Computed values

Calculations on an O atom (bonded to 2 In and 2 Ga; 3.41 Å from the defect) at an O vacancy holding one H (charge -1; as H on metal; the missing O was bonded to 1 In, 1 Ga and 1 Zn; nearest metals In at 1.9 Å, Ga at 2.0 Å, Zn at 2.4 Å, In at 2.5 Å and Ga at 3.0 Å) in amorphous 3:2:1 indium-gallium-zinc oxide with DFT (r2SCAN) (remark: not checked against measurements; a learned potential made the glass; it may ionize in a larger cell; metals trap two of the electrons, and in HSE06 such forms are almost never as stable as charge +1; includes a lasting rearrangement of the glass; without the cell's charged background, about 0.2 eV higher per unit of positive charge; with the core hole its sign may differ) yield an initial-state oxygen 1s core-electron binding energy minus its mean value in the film without defects of 0.58 eV and a defect-induced initial-state shift in the O 1s binding energy of the same atom of 0.26 eV. With DFT (r2SCAN), we obtain for an O atom (bonded to 1 Ga and 2 Zn; to 1 Ga and 3 Zn without the defect; 3.72 Å from the defect) at interstitial H (charge +1; as a hydroxyl; nearest metals Zn at 2.3 Å, Zn at 2.3 Å, Zn at 2.4 Å, Zn at 2.6 Å and Zn at 2.9 Å) in a-Ga-Zn-O (cation ratio Ga:Zn = 1:5) (remark: not checked against measurements; a learned potential made the glass; without the cell's charged background, about 0.2 eV higher per unit of positive charge; with the core hole its sign may differ) an initial-state oxygen 1s core-electron binding energy minus its mean value in the film without defects of -0.22 eV and a defect-induced initial-state shift in the O 1s binding energy of the same atom of -0.09 eV. With DFT (r2SCAN), we obtain for an O atom (bonded to 3 Ga and 1 Zn; 2.46 Å from the defect) at an O vacancy holding one H (charge -1; as H on metal; the missing O was bonded to 1 Ga and 3 Zn; nearest metals Zn at 1.7 Å, Zn at 1.9 Å, Ga at 2.2 Å, Zn at 2.6 Å and Ga at 3.2 Å) in a-Ga-Zn-O (cation ratio Ga:Zn = 1:1) (remark: not checked against measurements; a learned potential made the glass; metals trap two of the electrons; without the cell's charged background, about 0.2 eV higher per unit of positive charge; with the core hole its sign may differ) an initial-state oxygen 1s core-electron binding energy minus its mean value in the film without defects of -0.05 eV and a defect-induced initial-state shift in the O 1s binding energy of the same atom of -0.17 eV. With DFT (r2SCAN), we obtain for an O atom (of a hydroxyl; neighbours Ga at 1.85 Å (which has 4 O), Ga at 1.87 Å (4 O); H at 1.053 Å; 1.05 Å from the defect) at interstitial H (charge +1; as a hydroxyl; nearest metals Ga at 2.2 Å, Ga at 2.4 Å, Ga at 2.6 Å, Ga at 3.1 Å and Zn at 3.3 Å) in a-Ga-Zn-O (cation ratio Ga:Zn = 2:1) (remark: not checked against measurements; a learned potential made the glass; without the cell's charged background, about 0.2 eV higher per unit of positive charge; with the core hole its sign may differ) an initial-state oxygen 1s core-electron binding energy minus its mean value in the film without defects of 0.56 eV and a defect-induced initial-state shift in the O 1s binding energy of the same atom of 1.23 eV.